Simulation summary

gaseous NH2, name: amino radical / B2GP-PLYP-D3(BJ)//ωB97X-D3(BJ) / adiabatic ionisation potential (AIP): 11.08 eV
gaseous CClBr3, name: tribromochloromethane / CCSD(T)//ωB97X-D3(BJ) (remark: not checked against measurements; the ion is at best metastable) / AIE (cation rearranges): 10.21 eV
gaseous BiH2, name: bismuth dihydride / ωB97M-V//ωB97X-D3(BJ) / adiabatic ionisation potential (AIP): 8.17 eV
gaseous Ir(NMe2)2, name: bis(dimethylamido)iridium / ωB97M-V//ωB97X-D3(BJ) (remark: not checked against measurements; a ground state's spin is unsure) / adiabatic ionisation potential (AIP): 7.13 eV
gaseous FCO, name: fluoroformyl radical / B2GP-PLYP-D3(BJ)//ωB97X-D3(BJ) / adiabatic ionisation potential (AIP): 9.34 eV
gaseous AsH2(OiPr), name: isopropoxyarsine / CCSD(T)//ωB97X-D3(BJ) (remark: not checked against measurements; the ion is at best metastable) / adiabatic ionisation potential (AIP): 8.94 eV / adiabatic EA: -0.33 eV / first VDE of the corresponding monoanion: 0.94 eV
gaseous BiH, name: bismuth monohydride / B2GP-PLYP-D3(BJ)//ωB97X-D3(BJ) / adiabatic ionisation potential (AIP): 8.02 eV
gaseous HNO3, name: nitric acid / r²SCAN-D4//ωB97X-D3(BJ) (remark: not checked against measurements) / IP_ad (cation is a complex of weakly interacting fragments): 11.14 eV / EA (adiabatic, highly elongated anion geometry): 0.98 eV / anion VDE (highly stretched anion): 2.87 eV
gaseous NiCl2, name: nickel dichloride / CCSD(T)//ωB97X-D3(BJ) (remark: not checked against measurements; a ground state's spin is unsure) / adiabatic ionisation potential (AIP): 11.57 eV
gaseous GaCl(NH2)2, name: diamidochlorogallium / ωB97M-V//ωB97X-D3(BJ) (remark: not checked against measurements) / adiabatic ionisation potential (AIP): 9.33 eV / adiabatic EA: 0.40 eV / first VDE of the corresponding monoanion: 1.82 eV
gaseous CF3C(O)CHCO / ωB97M-V//ωB97X-D3(BJ) (remark: not checked against measurements) / adiabatic ionisation potential (AIP): 10.22 eV
gaseous RhCl2, name: rhodium dichloride / CCSD(T)//ωB97X-D3(BJ) (remark: not checked against measurements; a ground state's spin is unsure) / adiabatic ionisation potential (AIP): 10.12 eV
gaseous SF2Cl, name: chlorodifluorosulfur / PBE0-D3(BJ)//ωB97X-D3(BJ) / adiabatic ionisation potential (AIP): 8.23 eV
gaseous BH, name: boron monohydride / r²SCAN-D4//ωB97X-D3(BJ) / adiabatic ionisation potential (AIP): 9.36 eV
gaseous Ru(NMe2), name: (dimethylamido)ruthenium / B2GP-PLYP-D3(BJ)//ωB97X-D3(BJ) (remark: not checked against measurements; a ground state's spin is unsure) / adiabatic ionisation potential (AIP): 6.78 eV
gaseous ZnEt2, name: diethylzinc (DEZ) / PBE0-D3(BJ)//ωB97X-D3(BJ) (remark: not checked against measurements) / adiabatic ionisation potential (AIP): 7.91 eV